Computed values

tetragonal Fe1 Mn1 Ni2 Pt4 (I4/mmm, #139) was studied in GGA-PBEsol, where its density of states within about 0.4 eV of the Fermi level equals 0.857 states/eV per atom, its spin polarisation near the Fermi level equals -12.63 % and its largest spin moment on one atom equals 3.445 μB.
Within GGA-PBEsol, Si4Ge3C (P-43m) is found to have a density of states within about 0.4 eV of the Fermi level of 0.108 states/eV per atom and an energy of mixing from SiC and SiGe in the F-43m structure of 258.3 meV/atom.
Within r2SCAN+D4, a neutral O interstitial in rock-salt InN (Fm-3m) (32-atom cell) is found to have a density of states within about 0.4 eV of the Fermi level of 0.005 states/eV per atom.
monoclinic ordered Ta0.25Nb0.75C (C2/m, #12) was studied in GGA-PBE, where its density of states within about 0.4 eV of the Fermi level equals 0.352 states/eV per atom.